Simulation summary

| compound | space group | case | method | remark | isotropic ¹⁷⁷Hf hyperfine coupling a [MHz] | axial ¹⁷⁷Hf hyperfine coupling b (A∥ = a + 2b) [MHz] |
|---|---|---|---|---|---|---|
| monoclinic HfO2 | P21/c | S on O's site next to Ta on Hf's site, charge -1, spin 1, on the O site with 3 Hf at a mean 2.08 Å, about C1 symmetry, nucleus: Hf with 7 O at 2.06 to 2.25 Å, 3.32 Å from the atom with the most spin | DD-PBE0 on HSE06 geometries | hardly checked against measurements for such a metal; the isotropic part lacks core polarization | 5.58 | -0.12 |